Q: What does r2SCAN+rVV10 give for the reaction O-H* + MoO2Br2 → O-MoO2Br* + HBr at a full inhibitor layer of acetic acid (bound by AcOH + OH* → C2H3O2* + H2O; 3.4 per nm²), less one molecule per cell, on amorphous SiO2 with 4.1 OH/nm² (in-plane cell area 1.45 nm²) (remark: one patch of a glass that a learned potential made; the slab has a lower form)?
A: The reacting H-Br distance at the transition state is 1.57 Å, the reacting Mo-O distance at the transition state is 2.03 Å, the reacting O-H distance at the transition state is 1.37 Å and the reacting Mo-Br distance at the transition state is 2.96 Å.